adsorbed H atom on B-precovered Ir(111), B precoverage 23.3 × 10¹⁴ cm⁻², cell cross-section 1.03 nm^2; r²SCAN+rVV10//rev-vdW-DF2 (remark: the same calculation in rev-vdW-DF2 missed its lab check on clean surfaces; the search may have missed a lower arrangement of the layer); formation energy w.r.t. H₂ gas -0.72 eV; ΔΔE_ads vs. clean surface (positive = weaker binding) -0.10 eV
surface-hydroxylated m-HfO₂(-111) (2.3 OH_t and 2.3 OH_br per nm²), C atom (bonded to 2 O and C) of intact adsorbed EtCOOH, adsorbed at a surface density of 0.76 × 10¹⁴ per cm²; r²SCAN+rVV10 (remark: at best metastable, as a reacted form is lower); min. C-O bond distance 1.25 Å; longest C-O bond distance 1.28 Å; C–C bond length 1.50 Å; vertical distance above the highest heavy atom of the adsorbate-free surface 1.5 Å
alpha-GaN, Nᵢ defect, charge +2, spin 1/2, about C1 symmetry, nucleus: Ga with 4 N at 1.92 to 1.95 Å, 5.38 Å from the atom with the most spin; DD-PBE0 on HSE06 geometries (remark: the isotropic part lacks core polarization); A_iso(⁶⁹Ga) 9.52 MHz; ⁶⁹Ga anisotropic hyperfine parameter b (A∥ = a + 2b) 1.31 MHz
an O vacancy near the interface of Hf0.5Zr0.5O2/SiO2 on Si(001), 0.9 Å into the amorphous Hf0.5Zr0.5O2 from interface 3, the second interface of SiO2 with Hf0.5Zr0.5O2, at a site bonded to 1 Si + 2 Zr; HSE06 (remark: one site in one model; the glass itself may hold the carrier; includes a wider rearrangement of the stack; not converged with the cell's size; a lower structure may be missing; this method missed its lab check; includes rebonding); configuration coordinate displacement ΔQ for the +2/0 transition 21.8 amu^½ Å
amorphous InGaZnO4, O atom (bonded to 1 In and 2 Ga; 2.61 Å from the defect) at an O vacancy holding one H (charge +1; as H on metal; the missing O was bonded to 2 In, 1 Ga and 1 Zn; nearest metals In at 2.0 Å, Zn at 2.1 Å, Ga at 2.2 Å, In at 2.8 Å and Zn at 3.2 Å); HSE06 on r²SCAN geometries (remark: such values missed their lab check; a learned potential made the glass); electric quadrupole coupling constant C_Q of the O-17 nucleus 6.55 MHz
splitting of a free SiFBr₂I molecule into neutral SiFBr₂ and I fragments; ωB97M-V//ωB97X-D3(BJ) (remark: not checked against measurements); bond cleavage energy at 0 K 3.08 eV
zinc-blende InP (F-43m), C on P's site, charge -1, no free-carrier scattering, 1e20 defects/cm³; r²SCAN + T-matrix and Boltzmann transport (remark: this method missed its lab check on dopants that give free carriers); average phonon-defect scattering rate at 0.5 THz due to the mass difference only 0.0014 ns⁻¹; average phonon-defect scattering rate at 1 THz due to the mass difference only 0.026 ns⁻¹; average phonon-defect scattering rate at 1.5 THz due to the mass difference only 0.21 ns⁻¹; average phonon-defect scattering rate at 2 THz due to the mass difference only 1.1 ns⁻¹; average phonon-defect scattering rate at 3 THz due to the mass difference only 0.94 ns⁻¹
HfO₂ (Pca2₁) doped with Ti at 6.25% of the cation sublattice, (111) thin film, in-plane biaxial strain -1%, one Hf₃₀Ti₂O₆₄ quasirandom supercell, homogeneous ferroelectric switching along the Pbcm path in which O²⁻ penetrates the cation planes; PBEsol (remark: not checked against measurements); energy barrier for polarization reversal 146.2 meV per formula unit; E_reversed − E_initial (dopants fixed in place) -1.5 meV per formula unit; P_s along c (ΔP/2) 67.0 μC cm⁻²
3C-SiC (F-43m), Cd_{C} defect, charge state +1, 3 unpaired electrons; r²SCAN + T-matrix (remark: not checked against measurements; the defect's scattering is probably a little low; a weak resonance can come from the cell's size; leaves out scattering by the defect's spin or reorientation); resonant frequency of phonon–defect scattering 2.8 THz
H-transfer step from adsorbed BHF to the Rh(211) surface, BHF* → BF* + H*; RPBE//rev-vdW-DF2 (remark: not checked against measurements); ΔE of reaction with adsorbates at infinite separation -1.31 eV
quartz (SiO₂) (P3₂21), Oᵢ-Hᵢ associate, charge state -1, C1 symmetry; RPBE at r²SCAN's lattice; H-O bond distance at the defect site 0.963 Å; H...O separation between the hydrogen of the defect and the closest acceptor it points towards 2.158 Å; length of the shortest O–Si bond at the defect center 1.594 Å
reaction Ta(N(CH3)2)3(NH3)* → Ta(N(CH3)2)3* + NH3* on N-terminated ε-TaN(10-11); optB88-vdW//rev-vdW-DF2 (remark: this method puts whole depositions too far uphill); ΔE of reaction with adsorbates at infinite separation -1.02 eV
L12 Pt3Ag (Pm-3m); HSE06 (remark: not checked against measurements); ρ₀λ product (constant mean free path approximation) 7.24 ×10⁻¹⁶ Ω m²
Ru(CH₃NC(CH₃)NCH₂)* → Ru* + CH₃NC(CH₃)NCH₂* on Ru(0001); harmonic transition-state theory on rev-vdW-DF2 (remark: this method missed its lab check on barriers); 200 °C forward rate constant, log10(k/s⁻¹) 6.9; 300 °C forward rate constant, log10(k/s⁻¹) 7.9; 400 °C forward rate constant, log10(k/s⁻¹) 8.6; common logarithm of the rate constant of the back reaction in s⁻¹ per site, at 300 °C and unit coverages 6.1
hexagonal La2O3 (P-3m1), Ti on La's site, in its lowest form at each charge; HSE06 (remark: not checked against measurements); transition level ε(+1/0) measured from the VBM 4.08 eV; dε(+1/0)/dP, referenced to the VBM -20 meV/GPa; pressure derivative of the (+1/0) level depth below the conduction-band minimum 25 meV/GPa
Si(100)-(2×1), with one F on each dimer atom, C atom (in CH3; bonded to 3 H, and to Si of the surface) of reacted InMe3 (split into C2H6FIn (with F from the slab, with no bond to the surface) and CH3 (on Si)), coverage 0.85 per nm²; HSE06 ΔSCF on r²SCAN+rVV10 geometries (remark: its lab check passed, but had no case like this; other products may be lower); C 1s binding energy (referenced to the vacuum level of the adsorbate-free surface, calibrated to one measured line) 290.16 eV
α-Si₃N₄ (P31c), Pd_{Si} defect, 6c Wyckoff site, 4 N neighbors, mean distance 1.74 Å; r²SCAN (remark: the spin is unsure); no. of unpaired e⁻ (charge +2) 0.0; no. of unpaired e⁻ (charge +1) 1; no. of unpaired e⁻ (charge -3) 1; no. of unpaired e⁻ (charge -4) 0.0; Pd local moment for q = +1 (PAW sphere) 0.36 μ_B; Pd local moment for q = -3 (PAW sphere) 0.56 μ_B
a-In-Ga-O (cation ratio In:Ga = 1:1), O atom (neighbours Ga at 1.88 Å (which has 4 O), In at 2.22 Å (5 O), In at 2.23 Å (6 O), In at 2.37 Å (6 O); 3.46 Å from the defect) at an O vacancy (charge +1; the missing O was bonded to 2 In and 1 Ga; nearest metals In at 1.9 Å, In at 2.0 Å, Ga at 2.3 Å, Ga at 3.6 Å and Ga at 3.6 Å); LAK on r²SCAN geometries (remark: a learned potential made the glass; this form is never the stable one in HSE06); site-projected s spin magnetisation (PAW sphere) 0.005 electrons; p-projected spin density integrated over the atomic PAW sphere 0.043 electrons
Zr (P6₃/mmc), Oᵢ diffusion; PBEsol on rescaled r²SCAN geometries (remark: the same calculation in r2SCAN missed its lab check on diffusivities); migration barrier for 3D diffusion without ZPE correction 1.99 eV; migration energy E_m for three-dimensional diffusion including r2SCAN ZPE 1.98 eV
reaction Ti(N(CH3)2)3(Cp)* → Ti(CH3NCH2)(N(CH3)2)2(Cp)* + H* on Si-terminated C54-TiSi2(111); optB88-vdW//rev-vdW-DF2 (remark: the same calculation in rev-vdW-DF2 missed its lab check; the barrier may be too low, as DFT didn't follow the whole path); activation energy from the adsorbed reactant 1.13 eV; saddle-point energy with respect to the gaseous reactant -0.25 eV
Si3Ge (P-4m2) with Ga on 6.25% of the Ge sites (7.5×10²⁰ cm⁻³), ordered alloy, periodic array of neutral dopants, at the undoped r2SCAN lattice, no spin-orbit coupling; TASK on r²SCAN geometries (remark: the same calculation in HSE06 missed its lab check); optical m* for p-type carriers 0.317 m_e; unscreened plasma frequency 1.81 eV
diamond-cubic Ge (Fd-3m), C on Ge's site next to Sn on Ge's site, at the measured lattice, charge 0, atom: C with 3 Ge at 2.08 Å and 1 Sn at 2.27 Å, part of the defect; r²SCAN ΔSCF (remark: such values missed their lab check; one k-point can split like atoms by about 0.3 eV); C 1s core-level shift with respect to C_Ge in the 0 charge state -0.20 eV; initial-state C 1s binding-energy shift with respect to the C_Ge defect with charge 0 -0.19 eV; final-state contribution to the C 1s core-level shift relative to C on the Ge site in charge state 0 -0.01 eV
a-In–Ga–Zn–O with cation ratio In:Ga:Zn = 1:3:2, O atom (bonded to 1 In, 1 Ga and 1 Zn; 3.69 Å from the defect) at an O vacancy (charge +2; the missing O was bonded to 1 In, 1 Ga and 1 Zn; nearest metals In at 2.4 Å, Zn at 2.4 Å, Ga at 3.2 Å, Ga at 3.3 Å and In at 3.4 Å); r²SCAN (remark: not checked against measurements; a learned potential made the glass; includes a lasting rearrangement of the glass; without the cell's charged background, about 0.2 eV higher per unit of positive charge; with the core hole its sign may differ); initial-state O 1s binding energy relative to the average for oxygen in the defect-free film -0.04 eV; initial-state ΔBE(O 1s) vs. the same atom without the defect 0.15 eV
the gas-phase reaction CH3NHCN → CH3 + NHCN; PBE0-D3(BJ); molar enthalpy of reaction at 298 K 307.4 kJ/mol; reaction entropy ΔS at T = 298 K and p = 1 bar 150 J/(mol K)
the aqueous conversion of [Co(C3H4N2)(OH)(H2O)4]⁺ (octahedral, quartet, ligand bound by 1 ring N, protonated at ring N) to [Co(C3H4N2)(OH)(H2O)2]⁺ (tetrahedral, quartet, ligand bound by 1 ring N, protonated at ring N), balanced by liquid water; ligand, in any protonation state: imidazole; ωB97M-V/SMD//B3LYP-D4 with no outer waters (remark: not checked against measurements); standard Gibbs free energy change at 25 °C 1.9 kJ/mol
*CH₃CHCHC → *CH₂CHCHC + *H on the Al/Rh-terminated RhAl(110) facet; optB88-vdW//rev-vdW-DF2 (remark: not checked against measurements); ΔE of reaction with adsorbates at infinite separation 0.16 eV
amorphous Ga-Zn oxide (Ga:Zn = 1:1), O vacancy holding one H (charge 0; as H on metal; the missing O was bonded to 2 Ga and 1 Zn; nearest metals Ga at 1.8 Å, Ga at 2.0 Å, Zn at 2.4 Å, Ga at 3.6 Å and Ga at 3.7 Å); HSE06 (remark: not checked against measurements; a learned potential made the glass); energy with respect to the mean of the two adjacent charge states (positive means this state is never stable) 0.47 eV
gaseous cyclopentanone; ωB97X-D3(BJ); C–O bond length 1.207 Å; shortest C–C bond length 1.528 Å; longest C–C bond distance 1.533 Å; minimum C-H bond length 1.100 Å; longest C–H bond length 1.105 Å
a-In–Ga–Zn–O with cation ratio In:Ga:Zn = 1:1:2, O atom (bonded to 2 In and 1 Zn at 1.90 to 2.21 Å), melt-quench model no. 1, without defects; r²SCAN (remark: such values missed their lab check; a learned potential made the glass); electric quadrupole coupling constant C_Q of the O-17 nucleus 4.20 MHz; asymmetry parameter η of the electric field gradient tensor 0.37
hexagonal InN, Naᵢ defect, with the chemical potential of sodium at -0.84 eV with respect to the elemental reference phase; r²SCAN with HSE06 band edges + a hydrogenic model with r²SCAN's band mass (remark: an unsure finite-size correction; a lower state may be missing; not checked against measurements); formation energy in the 0 charge state with the Fermi level at the valence band maximum 1.30 eV
gaseous SiCl2(PMe3), name: dichloro(trimethylphosphine)silicon; ωB97X-D3(BJ); silicon–chlorine distance (centre to ligand) 2.157 Å; d(Si–P) 2.331 Å; Cl-Si-Cl bond angle 101 degrees; Cl-Si-P bond angle 89 degrees
3C-GaP, V_{P} defect, charge +2, spin 1/2, about C3v symmetry, nucleus: P with 4 Ga at 2.35 to 2.37 Å, 5.77 Å from the atom with the most spin, mean of 6 alike; PBEsol on HSE06 geometries (remark: this charge is never the stable one; the isotropic part lacks core polarization; in a test radical the isotropic part was over 25% off the all-electron value); ³¹P isotropic hyperfine interaction a_iso 15.1 MHz; ³¹P dipolar HFC A_dip (A∥ = A_iso + 2A_dip) 1.27 MHz